{"formula": "CIn₂NY₆", "sg": "P4/mmm", "xc": "OFR2", "E_f [eV per atom]": -0.94}
{"formula": "Al₂B₆N₅P₃", "sg": "P3m1", "xc": "LDA", "remark": "doubtful: it includes the strain energy of another functional's geometry", "E_f [eV per atom]": -0.69}
{"formula": "CMn₂Si₂Ti₂", "sg": "I4/mmm", "xc": "GGA-PBEsol", "E_f [eV per atom]": -0.61}
{"formula": "AgP₂Zr", "sg": "P4/nmm", "xc": "HSE06", "remark": "doubtful: it includes the strain energy of another functional's geometry", "E_f [eV per atom]": -0.68}
{"formula": "AgP₂ScSe₆", "sg": "P3̄1c", "xc": "MACE-MPA-0+D3(BJ) (machine-learned potential)", "E_f [eV per atom]": -0.55}
{"formula": "Ge₂Ni₂Y", "sg": "I4/mmm", "xc": "HSE06", "E_f [eV per atom]": -0.75}
{"formula": "F₃GaNb", "sg": "Pm3̄m", "xc": "r²SCAN", "E_f [eV per atom]": -1.75}
{"formula": "Cl₆K₂ScTl", "sg": "R3", "case": "R3-ordered, unlike-pair fraction 20%", "xc": "PET-OMat-S (machine-learned potential)", "E_f [eV per atom]": -2.04}
{"formula": "In5Ga2As7", "sg": "R3m", "xc": "MACE-MPA-0 (machine-learned potential)", "E_f [eV per atom]": -0.25}
{"formula": "GeNSr₂Zn", "sg": "P2₁/m", "xc": "PET-OMat-S (machine-learned potential)", "E_f [eV per atom]": -0.56}
{"formula": "Ti3IrN", "sg": "Pm-3m", "xc": "vdW-DF-C09", "remark": "doubtful: it includes the strain energy of another functional's geometry", "E_f [eV per atom]": -1.30}
{"formula": "Ca₂Pt₄Si₃Ta", "sg": "P4̄m2", "xc": "vdW-DF3-opt2", "E_f [eV per atom]": -0.85}